Q: What does r2SCAN give for IrPdZnGa [F-43m]?
A: The average DOS within approximately ±0.2 eV of the Fermi level is 0.369 states/eV per atom, the Fermi velocity averaged over the Fermi surface is 6.482 10⁵ m/s, the direction-averaged Drude plasma frequency is 6.292 eV and the ⟨ρλ⟩ (orientational average) is 10.67 10⁻¹⁶ Ω m².

Q: What does PBEsol give for C4SiTi2V [#156] (-1.5% uniaxial strain along [11-20], other dimensions held)?
A: The average DOS within approximately ±0.2 eV of the Fermi level is 0.349 states/eV per atom, the E_strained − E_unstrained is 2.601 meV atom⁻¹ and the uniaxial tensile stress (negative in compression) is -4.790 GPa.

Task: estimate the TM result for Al3Ga2Sc [#115].
Answer: average DOS within approximately ±0.2 eV of the Fermi level 0.505 states/eV per atom

Q: What does optB88-vdW give for 3R-TaS2 [R3m] (+1% biaxial strain in the (0001) plane)?
A: The average DOS within approximately ±0.2 eV of the Fermi level is 0.842 states/eV per atom, the Fermi velocity averaged over the Fermi surface is 2.391 10⁵ m/s, the E_strained − E_unstrained is 2.901 meV atom⁻¹ and the mean biaxial stress (tension positive) is 2.493 GPa.

Task: estimate the vdW-DF3-opt1 result for Hf4MoPd [#123] (on the lattice of Ti4MoPd).
Answer: average DOS within approximately ±0.2 eV of the Fermi level 0.911 states/eV per atom

Q: What does WC give for IrTi2V2 [#139]?
A: The average DOS within approximately ±0.2 eV of the Fermi level is 1.013 states/eV per atom.

Task: estimate the r2SCAN result for AlB4Mo [#191] (-2.4% uniaxial strain along [1-100], other dimensions held).
Answer: average DOS within approximately ±0.2 eV of the Fermi level 0.351 states/eV per atom, E_strained − E_unstrained 9.571 meV atom⁻¹ and uniaxial tensile stress (negative in compression) -15.17 GPa

Q: What does r2SCAN+D3(BJ) give for CaZn2Al [R-3m] (on the lattice of CaCu2Al)?
A: The average DOS within approximately ±0.2 eV of the Fermi level is 0.393 states/eV per atom and the Fermi velocity averaged over the Fermi surface is 7.491 10⁵ m/s.

Q: What does WC give for Zr3Au [Pm-3n] (on the lattice of Ti3Au)?
A: The average DOS within approximately ±0.2 eV of the Fermi level is 0.889 states/eV per atom.

Task: estimate the HSE12s result for AgZn5 [#123] (on the lattice of Au5Ag).
Answer: average DOS within approximately ±0.2 eV of the Fermi level 0.295 states/eV per atom

Q: What does PBEsol give for silver copper sulfide [#194] (on the lattice of NaCuS)?
A: The average DOS within approximately ±0.2 eV of the Fermi level is 0.085 states/eV per atom.

Q: What does MS2 give for TiZnAl [P-6m2] (on the lattice of TiZnGa)?
A: The average DOS within approximately ±0.2 eV of the Fermi level is 0.422 states/eV per atom and the Fermi velocity averaged over the Fermi surface is 3.769 10⁵ m/s.